Simulation summary

| compound | space group | system | functional | result |
|---|---|---|---|---|
| tetragonal Fe₂RhPd | P4/mmm | neutral Rh_{Fe} center, supercell size: 32 atoms | r²SCAN+rVV10 | density of states N(E) averaged over approximately E_F ± 0.4 eV 0.635 states/eV per atom; spin polarization P close to the Fermi level 0.67 %; total spin magnetic moment of the cell 3.2 μ_B; largest local magnetic moment (spin contribution) 3.449 μ_B |
| tetragonal Fe₂CoNi₉ | P4/mmm | Mn_{Co} center, 1 of 4 replaced | r²SCAN | density of states N(E) averaged over approximately E_F ± 0.4 eV 0.716 states/eV per atom; spin polarization P close to the Fermi level -61.81 %; total spin magnetic moment of the cell 60.01 μ_B; largest local magnetic moment (spin contribution) 3.660 μ_B |
| tetragonal La₂Pt₄Zn₃Al | P-4m2 | - | r²SCAN | density of states N(E) averaged over approximately E_F ± 0.4 eV 0.555 states/eV per atom |
| cubic Sc₆Ga₂O | Fm-3m | neutral Sc_{Ga} center, supercell size: 36 atoms | AM05 | density of states N(E) averaged over approximately E_F ± 0.4 eV 0.972 states/eV per atom |
| tetragonal Ca₂CuGa₃Al₄ | P-4m2 | neutral Vac_{Ga} center (5-fold site), supercell size: 30 atoms | LDA | density of states N(E) averaged over approximately E_F ± 0.4 eV 0.333 states/eV per atom |
| tetragonal Sc₂Rh₅B₂Si | P4/mbm | Ge_{Si} center, 1 of 4 replaced | GGA-PBEsol | density of states N(E) averaged over approximately E_F ± 0.4 eV 0.269 states/eV per atom |
| orthorhombic Nb₈Ir | Fmmm | neutral Nb_{Ir} center, supercell size: 36 atoms | r²SCAN | density of states N(E) averaged over approximately E_F ± 0.4 eV 0.973 states/eV per atom |
| tetragonal GdOs₂Si₂ | I4/mmm | Mo_{Os} center, 1 of 10 replaced | r²SCAN | density of states N(E) averaged over approximately E_F ± 0.4 eV 0.552 states/eV per atom; spin polarization P close to the Fermi level -5.19 %; total spin magnetic moment of the cell 35.63 μ_B; largest local magnetic moment (spin contribution) 7.128 μ_B |